First-principles data

We ran r2SCAN on Mg substituting for Ru in RuB2 in Pmmn (1 in 8) and found that its density of states within about 0.4 eV of the Fermi level is 0.240 states/eV per atom.